DFT results

With r2SCAN, we obtain for the Ag-doped (20-21)[1-210] symmetric tilt GB in hcp Ru (solute on the Ru site 2.2 Å away from the interface plane, boundary area of 0.72 nm² per solute atom) (remark: this method missed its lab check) a segregation energy ΔE_seg from a bulk Ru substitutional site (negative if bound) of -0.28 eV.